Computed values

Compound; Space group; Method; Transverse speed of sound in a polycrystal [km/s]; Elastic Debye temperature [K]
CoRh2Pd12; C2/m; SevenNet-0 (machine-learned potential); 2.062; 280.4
GaZr2SeS3; #12; PET-OMat-S (machine-learned potential); 2.225; 252.8
CoIr4; #166; r2SCAN meta-GGA; 3.178; 439.3
AgCuPt10; #8; EAM (force field); 1.795; 245.4